- Ag2SiSe3 (Cc): r²SCAN+rVV10 elastic constant (C11) 45.5 GPa, elastic constant (C12) 24.0 GPa, elastic constant (C13) 21.2 GPa, elastic constant (C22) 94.7 GPa, elastic constant (C23) 46.0 GPa, elastic constant (C33) 85.0 GPa
- triclinic C5H5N9 (P-1, No. 2): r²SCAN+rVV10 mean electron mass 3.60 electron masses
- SrMg3Au2 (P6/mmm): DFT-r2SCAN absorption of a small sphere in water (400 to 700 nm) 24 μm²/μm³, absorption of a small sphere in water (700 to 1350 nm) 2.6 μm²/μm³
- SrNi3 (Pmmn): DFT-r2SCAN plasma frequency 3.67 eV, rms Fermi velocity 3.80 ×10⁵ m/s, resistivity times mean free path 16.5 ×10⁻¹⁶ Ω m², lowest plasma frequency 1.45 eV, highest plasma frequency 4.62 eV, resistivity times mean free path along best axis 10.5 ×10⁻¹⁶ Ω m²